[GGA-PBEsol] cubic Co3MgC (Pm-3m), lattice parameters set to Co3ZnC values: nearest-neighbor distance averaged over all atoms = 1.994 Å, mean distance between the magnesium site and the 12 closest atoms = 2.605 Å
[r²SCAN] monoclinic MgCd2STe2 (C2) (remark: doubtful): direction-averaged hole mass mh (harmonic mean) = 0.428 m0, Hill shear modulus = 17.59 GPa, E_Hill = 47.27 GPa, Hill-averaged Poisson ratio = 0.344, polycrystalline P-wave velocity = 3.721 km s⁻¹
[GGA-PBEsol] tetragonal CsRb2KH4 (P4/mmm), -1.5% biaxial strain parallel to (001): cell volume per atom = 25.9 A^3/atom
[LDA] cubic Pb3SnO (Pm-3m), lattice parameters set to Ca3SnO values (remark: without LO-TO splitting): highest-frequency Γ mode without LO–TO splitting = 237 cm⁻¹
[SevenNet-l3i5 (machine-learned potential)] scheelite calcium tungsten oxide, [001] axis strained uniaxially by -3%: lowest zone-centre optic mode frequency (negative when imaginary) = 74.08 cm⁻¹
[r²SCAN] tetragonal Sc4Zr (I4/m): cell volume per atom = 24.4 A^3/atom
[GGA-PBEsol] orthorhombic YInTe2 (Amm2): Hill shear modulus = 33.77 GPa, E_Hill = 84.26 GPa, Hill-averaged Poisson ratio = 0.248, polycrystalline P-wave velocity = 3.824 km s⁻¹, polycrystalline shear wave velocity = 2.215 km s⁻¹, Debye temperature from elastic constants = 241.9 K
[PET-OMAD-S (machine-learned potential)] SrGe2Te3 (P-3m1): formation energy from the elements = -0.56 eV atom⁻¹
[LDA] orthorhombic TaCu (Cmcm), lattice parameters set to TaIr values: D(E) averaged from about 0.2 eV below to about 0.2 eV above EF = 1.073 states/eV per atom, Fermi velocity averaged over the Fermi surface = 2.438 10⁵ m/s
[GGA-PBEsol] hexagonal zirconium mononitride (P-62m), +2.4% biaxial strain parallel to (0001): D(E) averaged from about 0.2 eV below to about 0.2 eV above EF = 0.679 states/eV per atom, strain energy = 20.90 meV per atom, average of the two in-plane principal stresses (tension taken as positive) = 10.53 GPa
[r2SCAN+rVV10] orthorhombic Al5NAs4 (Imm2): cell volume per atom = 19.6 A^3/atom
[r2SCAN+rVV10] cubic Ag4Cu4Bi3Sb (P-43m) (remark: doubtful: it includes the strain energy of another functional's geometry): formation energy referenced to the F-43m phases of AgCuSb and AgCuBi = -0.038 meV per atom
[r²SCAN] TaW2Ti2 (I4/mmm), on the lattice of TaW2Mo2: D(E) averaged from about 0.2 eV below to about 0.2 eV above EF = 1.234 states/eV per atom, Drude plasma energy ħω_p averaged over directions = 5.603 eV, basal-plane Drude plasma energy ħω_p = 6.196 eV, c-axis unscreened plasma energy = 4.173 eV, orientation-averaged ρλ product = 6.569 10⁻¹⁶ Ω m², basal-plane ρλ = 5.378 10⁻¹⁶ Ω m²
[GGA-PBEsol] Mg2SnSiN4 (I-42m): formation energy from the elements = -0.79 eV atom⁻¹
[PET-OMAD-S (machine-learned potential)] tetragonal Si3CGe2 (I-4m2), [110] axis strained uniaxially by -2.4%: cell volume per atom = 16.8 A^3/atom
[r²SCAN] Y3Hg2Ga (P4/mmm), on the lattice of Y3Au2Ga: D(E) averaged from about 0.2 eV below to about 0.2 eV above EF = 0.725 states/eV per atom